Simulation summary

Q: What does PET-MAD-S 1.6 (machine-learned potential) give for In$_{4}$GaNSb$_{4}$ (R3m)?
A: The volume is 29.6 Å³/atom.

Task: estimate the PET-OMAD-S (machine-learned potential) result for TiPt$_{6}$Pd (P4/mmm) (at p = 5 GPa).
Answer: lowest optical phonon at the zone centre (negative if imaginary) 91.24 cm⁻¹

Task: estimate the r2SCAN result for Cu$_{2}$Ga$_{2}$Se$_{3}$S (C2).
Answer: computed band gap 0.73 eV
Measurements on CuGaS0.5Se1.5 (alloy, I-42d) find an optical gap of 1.67 eV (absorption).

Q: What does rMS-RPBEl give for LuAgOSe (P4/nmm) (remark: doubtful: it includes the strain energy of another functional's geometry)?
A: The energy of formation is -1.76 eV/atom.

Q: What does PET-MAD-S 1.6+D3(BJ) (machine-learned potential) give for tantalum phosphide (I4$_{1}$md) (-2.4% uniaxial deformation along [110], cell otherwise fixed)?
A: The energy relative to the unstrained cell is 11.57 meV/atom and the uniaxial stress, positive in tension is -10.59 GPa.

Task: estimate the SevenNet-l3i5 (machine-learned potential) result for ordered MgS$_{0.2}$Se$_{0.8}$ (I4/mmm).
Answer: energy of formation -1.25 eV/atom

Task: estimate the r2SCAN result for Cd$_{3}$SSe$_{2}$ (P3m1).
Answer: lattice constant a 4.280 Å, lattice constant c 20.93 Å, density 5.273 g/cm³ and mean distance to the nearest neighbour 2.605 Å

Q: What does r2SCAN give for LaCu4In2 (I4/mmm)?
A: The volume is 17.8 Å³/atom.